compound	symmetry	theory	lowest optical phonon at the zone centre (negative if imaginary) [cm⁻¹]
hexagonal Cu-Co compound CuCo₂	P6̄m2	MACE-MPA-0 (machine-learned potential)	32.74
hcp hafnium	P6₃/mmc	vdW-DF2	75.09
cubic Ba₂ZrNbO₆ (barium zirconium niobium oxide)	Fm3̄m	SevenNet-l3i5 (machine-learned potential)	90.04
hexagonal Al-Sn compound AlSn	P6₃/mmc	DFT (PBE)	86.91
tetragonal ZrVN₂ (zirconium vanadium nitride)	P4/mmm	DFT (PBEsol)	148.0
KAl4O6I	P6/mmm	MACE-MPA-0 (machine-learned potential)	-60.92
trigonal Sn₂CGe	P3m1	MACE-MPA-0 (machine-learned potential)	34.60
tetragonal yttrium tantalate	P4̄m2	MACE-MPA-0+D3(BJ) (machine-learned potential)	-124.8